{"compound": "Co2FeAl", "space_group": "Fm-3m", "system": "+1.5% uniaxial strain along [001], other dimensions held", "method": "DFT (PBE)", "remark": "doubtful", "mean density of states in a window of roughly ±0.2 eV centred on EF [states/eV per atom]": 0.257, "spin polarization near EF [%]": 70.34}
{"compound": "PdPt3GeSi3", "space_group": "Pm", "system": "under uniaxial strain of -3.6% in the [010] direction", "method": "DFT (PBE)", "mean density of states in a window of roughly ±0.2 eV centred on EF [states/eV per atom]": 0.253}
{"compound": "Co2FeSi6", "space_group": "P-3m1", "method": "r2SCAN+rVV10", "mean density of states in a window of roughly ±0.2 eV centred on EF [states/eV per atom]": 0.499}
{"compound": "RuPd2NiGe2", "space_group": "P-4m2", "system": "+1% biaxial strain in the (001) plane, other dimensions held", "method": "AM05", "mean density of states in a window of roughly ±0.2 eV centred on EF [states/eV per atom]": 0.772}
{"compound": "Cd5SeTe4", "space_group": "I4/mmm", "system": "at 1 GPa", "method": "DFT-LDA", "mean density of states in a window of roughly ±0.2 eV centred on EF [states/eV per atom]": 0.432}
{"compound": "Ir2GaSb", "space_group": "P-6m2", "method": "DFT (PBE)", "mean density of states in a window of roughly ±0.2 eV centred on EF [states/eV per atom]": 0.397, "average Fermi velocity [10⁵ m/s]": 7.352}
{"compound": "PdCo3B2", "space_group": "Fmm2", "system": "under uniaxial strain of +3% in the [001] direction", "method": "RPBE", "mean density of states in a window of roughly ±0.2 eV centred on EF [states/eV per atom]": 1.177, "spin polarization near EF [%]": -58.63, "highest spin moment of any atom [μ_B]": 1.130}
{"compound": "ordered Sn0.5Ge0.5", "space_group": "I-4m2", "system": "ε_biax = +1% in the (110) plane", "method": "DFT (PBE)", "mean density of states in a window of roughly ±0.2 eV centred on EF [states/eV per atom]": 0.463, "average Fermi velocity [10⁵ m/s]": 11.95, "strain energy [meV/atom]": 1.476, "mean in-plane stress (negative in compression) [GPa]": 1.022}
{"compound": "C15 Zn2Zr", "method": "RPBE", "mean density of states in a window of roughly ±0.2 eV centred on EF [states/eV per atom]": 1.270}
{"compound": "PtNi3Ge2Si2", "space_group": "Pm", "system": "+1% uniaxial strain along [001]", "method": "DFT-LDA", "mean density of states in a window of roughly ±0.2 eV centred on EF [states/eV per atom]": 0.301, "strain energy [meV/atom]": 0.546, "uniaxial stress (tension positive) [GPa]": 1.299}
{"compound": "Cu2AgNi", "space_group": "P2", "system": "ε_biax = +1.5% in the (001) plane", "method": "DFT (r2SCAN)", "mean density of states in a window of roughly ±0.2 eV centred on EF [states/eV per atom]": 0.492}
{"compound": "Cu3Co", "space_group": "C2/m", "method": "DFT-LDA", "mean density of states in a window of roughly ±0.2 eV centred on EF [states/eV per atom]": 0.833, "average Fermi velocity [10⁵ m/s]": 3.002, "spin polarization near EF [%]": -57.01, "highest spin moment of any atom [μ_B]": 1.403}